{"formula": "N2H4 + Br → NH2NH + HBr reaction with all species adsorbed on Hf/N-terminated HfN(100)", "xc": "harmonic transition-state theory on optB88-vdW//rev-vdW-DF2", "remark": "the same calculation in rev-vdW-DF2 missed its lab check on barriers; freeing the products takes more than this barrier; the path's real top is probably higher; probably too high; only an estimate, as no saddle converged; a reactant or product has no intact minimum", "log10 of the forward rate constant in site⁻¹ s⁻¹ at 200 °C and unit coverages": -1.3, "log10 of the forward rate constant in site⁻¹ s⁻¹ at 300 °C and unit coverages": 1.5, "log10 of the forward rate constant in site⁻¹ s⁻¹ at 400 °C and unit coverages": 3.4}
{"formula": "[Mn(C2H5NO2)(OH)(H2O)4]²⁺ in aqueous solution", "case": "octahedral, quintet, ligand bound by 1 carboxyl O, protonated at amine N; ligand, in any protonation state: glycinate", "xc": "B3LYP-D4/C-PCM with no outer waters", "Mn-O(carboxy) bond length [Å]": 1.943, "d(Mn–OH) [Å]": 1.802, "shortest bond distance between manganese and an aqua ligand [Å]": 2.088, "max. manganese–water bond length r(Mn–Ow) [Å]": 2.173}
{"formula": "CO2 on O-precovered Ir(211) (5.5 O/nm²)", "case": "1.09 nm² of surface per periodic cell", "xc": "RPBE//rev-vdW-DF2", "remark": "the same calculation in rev-vdW-DF2 missed its lab check on clean surfaces", "E_ads (negative if bound) [eV]": 0.13}
{"formula": "oxygen vacancy in amorphous indium–gallium–zinc oxide (In:Ga:Zn atomic ratio 5:1:3)", "case": "168-atom supercell, sample 2, EF at the CBM, referenced to ½O2", "xc": "HSE06 (relaxed in HSE06)", "remark": "a learned potential made the glass; not checked against measurements", "defect formation energy at the lowest-energy site, q = +2 [eV]": 1.20}
{"formula": "hexagonal GeO2", "case": "Al atom occupying a Ge lattice site complexed with a Si atom occupying a Ge lattice site (Al(Ge)–Si(Ge)), charge +1, spin 1, about C1 symmetry, nucleus: Ge with 4 O at 1.71 to 1.86 Å, 1.86 Å from the atom with the most spin", "xc": "DD-PBE0 on HSE06 geometries", "CQ(⁷³Ge) [MHz]": -62.1, "site spin magnetisation (Voronoi-cell integration) [electrons]": -0.010}
{"formula": "GeTe", "sg": "R3m", "case": "polar rhombohedral structure, in uniaxial strain normal to (11-20), lateral lattice held", "xc": "HSE06 on r2SCAN geometries", "remark": "past the first instability in r2SCAN; on a coarse k-mesh that may miss the band edges", "band gap at the r2SCAN maximum stress [eV]": 0.57}
{"formula": "a bilayer of HfSSe (Se-Hf-S from the bottom) on SnS2 with its upper layer shifted 5/12 of the cell's long diagonal from AbC CbA stacking", "case": "sites lettered from the bottom, anions in capitals, strained to a common lattice, AbC AcB is at 1/3", "xc": "r2SCAN+rVV10", "remark": "not checked against measurements", "E − E(AbC AcB) [meV per unit cell]": 6.51, "interlayer spacing d (between the facing atomic planes) [Å]": 3.208, "electrostatic potential offset between vacuum plateaus (top minus bottom) [mV]": 85.7}
{"formula": "interstitial Co in a-C:H (36 at.% H)", "case": "q = 0, average of the lowest-energy sites of the cells", "xc": "r²SCAN", "remark": "the glass is a bond-switching model; charge or spin leaves the guest in some cells", "Bader charge of Co [e]": 0.73, "total magnetisation [μB]": 1}
{"formula": "the reaction SiFI2* → SiI2* + F* on Ni/Si-terminated NiSi(010) (axes b < a < c)", "xc": "rev-vdW-DF2", "remark": "further bonds break past the saddle", "fluorine-silicon distance in the activated complex (bond being broken) [Å]": 2.39, "ν_imag of the transition state (magnitude, slab frozen) [cm^-1]": 115, "net Bader charge of the adsorbate at the transition state [e]": -0.88, "ZPE correction to the forward barrier [eV]": -0.03}
{"formula": "hydroxylated α-Al2O3(0001), with 15.3 bridging OH per nm²", "case": "reaction O-H* + (O)2Zr(NEtMe)2* → (O)3Zr(NEtMe)* + HNEtMe (later ligand exchange; following O-H* + Zr(NEtMe)4 → O-Zr(NEtMe)3* + HNEtMe and then O-H* + O-Zr(NEtMe)3* → (O)2Zr(NEtMe)2* + HNEtMe; the grafted Zr is bonded to two O and one OH of the surface), calculated in a cell of 1.37 square nanometers", "xc": "r2SCAN+rVV10", "slab HOMO energy vs. vacuum after reaction (any gas-phase product removed) [eV]": -4.67, "E_LUMO of the reacted slab vs. vacuum (any gas-phase product removed) [eV]": -0.81, "post-step minus pre-step surface dipole moment per cell (outward positive, any released gas excluded) [e Å]": -0.03}
{"formula": "a Si dangling bond (backed by three N) with added F near the interface of Si3N4 on the polar faces of Al0.25Ga0.75N", "case": "5.1 Å into the amorphous Si3N4 from interface 2, the N face, (000-1), of Al0.25Ga0.75N against Si3N4", "xc": "r²SCAN", "remark": "one site in one model; the site was built around H, so may be tight; a lower structure may be missing; not checked against measurements", "F binding energy, EF at the top of the Al0.25Ga0.75N valence band, reference interstitial F 4.7 Å into amorphous Si3N4, positive when bound [eV]": 3.66, "Eb (>0 bound) vs. interstitial F at 4.7 Å in a-Si3N4, EF at mid-gap of Al0.25Ga0.75N [eV]": 3.43, "F passivation (binding) energy vs. interstitial F at 4.7 Å depth in amorphous Si3N4, EC − EF = 0 in Al0.25Ga0.75N, positive if bound [eV]": 1.73}
{"formula": "one Cl atom replacing one O atom in amorphous In-Zn oxide (In:Zn atomic ratio 1:3)", "case": "on a fourfold-coordinated O site with Zn (1.92, 2.15 Å) and In (2.17, 2.43 Å) neighbors in the defect-free host", "xc": "r²SCAN", "remark": "a learned potential made the glass; not checked against measurements; one site in one model; includes a lasting rearrangement of the glass", "Fermi level, counted upwards from the conduction band minimum, at which the ion takes two electrons and parts into a neutral O vacancy and a distant ion (charge +1) [eV]": 1.07}
{"formula": "m-phase ZrO2 (P21/c) with a tin content of 6.25% of all cations", "case": "+2% biaxial strain relative to the polar phase's (001) plane, lowest-energy orientation for this phase, one Zr30Sn2O64 SQS cell", "xc": "HSE06 on r2SCAN+rVV10 geometries", "remark": "not checked against measurements", "relative energy (polar Pca2_1 film = 0) [meV per formula unit]": -88.9}
{"formula": "Si3N4", "sg": "P31c", "case": "α-Si3N4-type structure, in shear on (0001) along [-12-10], other stresses relaxed", "xc": "r²SCAN", "remark": "this method missed its lab check; the indices depend on the axes' setting, which may be turned 180° about c from the usual one", "theoretical shear strength normalised by the shear modulus": 0.267}
{"formula": "diamond cubic Si", "sg": "Fd-3m", "case": "Bi on Si's site next to Se on Si's site, charge 0, spin 1/2, about C3v symmetry, nucleus: Bi with 3 Si at 2.62 to 2.63 Å and 1 Se at 3.16 Å, part of the defect, 3.86 Å from the atom with the most spin", "xc": "DD-PBE0 on HSE06 geometries", "remark": "probably depends on the cell's size", "site spin magnetisation (Voronoi-cell integration) [electrons]": 0.008}
{"formula": "NO adsorption on Ge(100)-2×1 with a single Cl on each atom of every dimer", "case": "0.78 intact molecules per nm²", "xc": "r2SCAN+rVV10", "remark": "at best metastable, as a reacted form is lower in r2SCAN+rVV10", "minimum nonbonded N(ads)···Ge(surf) distance [Å]": 2.93, "maximum change in N–O bond length upon adsorption [Å]": -0.002}